Calculated properties

## tetragonal AlAs in #119, neutral v_Al center, +1.5% biaxial strain in the (001) plane, 32-atom supercell
LDA results
remark: doubtful: the moment doesn't fit the electron count, so bands are partly filled on this k-mesh
net spin magnetic moment per cell: 1.67 μ_B
largest local spin magnetic moment μ_spin: 0.299 μ_B

## ZnSb2O4 in P42/mbc, Al substituting for Zn, 1 in 4
HSE06 results
remark: doubtful
net spin magnetic moment per cell: 0.000 μ_B
largest local spin magnetic moment μ_spin: 0.000 μ_B

## monoclinic TaPO5 in #15, Sn_P center, 1 out of 4
mBJ results
net spin magnetic moment per cell: 1 μ_B
largest local spin magnetic moment μ_spin: 0.781 μ_B

## InAl3O6 in R3, N substituting for O (4-fold site), 16.7% N
LDA results
net spin magnetic moment per cell: 1 μ_B
largest local spin magnetic moment μ_spin: 0.611 μ_B